Calculations on hexagonal PSbZr₂ [P6₃/mmc, no. 194] with r2SCAN yield a ρ(300 K) for 8 nm × 8 nm wire from r2SCAN of 65.7 μΩ-cm.

With HSE06, we obtain for trigonal Be₂F₈K₃Na [P3̄m1, no. 164] a theoretical smallest direct gap of 9.49 eV.

With phonons alone in PBEsol, at 300 K, we obtain for Hf2CN [R-3m] an electron mean free path at 300 K of 10.5 nm.

Calculations on orthorhombic H₂LiNSr₂ [Pnma, no. 62] with r²SCAN+rVV10 yield a formation energy of -0.65 eV atom⁻¹.

With r2SCAN, we obtain for rhombohedral BiNaO₆Te₂ [R3, no. 146] a volumetric mass density of 5.28 g/cm^3 and a cohesive energy (E_coh) of 3.74 eV atom⁻¹.

With rev-vdW-DF2, we obtain for In3SnPSe3 [P3m1] a formation energy of -0.35 eV atom⁻¹.

Calculations on Hg3CdAs2I2 [Pmc21] with r²SCAN+rVV10, averaged at 300 K yield an average hole effective mass of 0.64 mₑ.

With r²SCAN+rVV10, we obtain for hexagonal SSn [P6₃mc, no. 186] (gap: own, wavelength: 589, thickness: 500) a theoretical offset of the absorption edge above E_g of 0.41 eV, a theoretical Kane energy at the minimum direct band gap of 0.45 eV, a difference in optical absorption threshold between polarizations of 0.53 eV, an abs. coeff. (589 nm) of 19.98 per μm, a theoretical maximum solar cell efficiency for a film 500 nm thick of 13.6 % and an optical constant n at 589 nm of 4.12. In the lab, SSn (orthorhombic) shows a refractive index of 3.6 (single crystal, infrared, extrapolated to zero wavelength, excluding lattice and free-carrier parts, infrared reflection).

Calculations on Cs3Bi2Cl9 [P-3m1] with r²SCAN+rVV10 yield a lowest zone-centre optical mode frequency of 24 cm^-1 and a highest Γ-point phonon frequency including LO–TO splitting of 291 cm^-1.

With PBEsol, Reuss's bound at 300 K, we obtain for orthorhombic BaBiLi [Pnma, no. 62] a PBEsol-calculated K_Reuss at 300 K of 27 GPa.

With r2SCAN, we obtain for NaMo6Se2S6 [R-3] (remark: the magnetic order is undecided) a magnetic moment of 0.08 μB/atom.

With r²SCAN, of the electrons alone, at long wavelengths, we obtain for rhombohedral Cl₃O₆Sc [R32, no. 155] an optical refractive index of 1.548 and a birefringence of 0.254.

Calculations on monoclinic AsNaTe₂ [P2₁, no. 4] with G₀W₀@r²SCAN yield a minimum direct G0W0 band gap (r2SCAN starting point) of 1.73 eV and a minimum direct gap minus fundamental gap from G0W0 on top of r2SCAN of 0.21 eV.

With r2SCAN, we obtain for CaRh2O4 [Pnma] a formation energy of -1.66 eV atom⁻¹.

Calculations on orthorhombic BeNa₂Se₂ [Ibam, no. 72] with r²SCAN, of the electrons alone yield a birefringence of 0.126 and an optical refractive index of 2.057.

Calculations on rhombohedral K₄Po₃ [R3̄m, no. 166] with r²SCAN+rVV10 yield a volumetric mass density of 4.07 g/cm^3, an E_hull (compound itself excluded from the hull) of 33 meV per atom and a cohesive energy (E_coh) of 2.52 eV atom⁻¹.

Calculations on rhombohedral B₂C₂HfZr₂ [R3̄m, no. 166] with r2SCAN yield a volumetric mass density of 8.22 g/cm^3, an E_hull (compound itself excluded from the hull) of 34 meV per atom, a cohesive energy (E_coh) of 7.50 eV atom⁻¹ and a DOS at E_F of 0.15 per eV per atom.

Calculations on cubic CaH₆LiPd₂ [Fm3̄m, no. 225] with linear response in r²SCAN yield a λ_ep (r2SCAN) of 0.43.

Calculations on trigonal CdMg₃O₉Ta₂ [P3, no. 143] with r²SCAN+rVV10 yield a theoretical smallest direct gap of 4.33 eV.

Calculations on Y2Cu6Zn11 [R-3m] with r2SCAN yield a volumetric mass density of 7.63 g/cm^3, an E_hull (compound itself excluded from the hull) of 24 meV per atom, a cohesive energy (E_coh) of 2.76 eV atom⁻¹ and a DOS at E_F of 0.34 per eV per atom.

Calculations on monoclinic RbSb₂ [C2/m, no. 12] with r²SCAN with spin-orbit coupling yield a signed inversion gap at the r2SCAN level (positive if normal, negative if inverted) of 1.28 eV.

Calculations on tetragonal Bi₂ILiSr [P4/nmm, no. 129] with r²SCAN+rVV10, from the optical spectrum yield a Drude plasma frequency of 6.08 eV.

Calculations on L12 Ag₃Mg [Pm3̄m, no. 221] with PBE yield a formation energy of -0.17 eV atom⁻¹.

With r2SCAN, we obtain for orthorhombic AlF₄Rb [Amm2, no. 38] an ε_s of 5.1.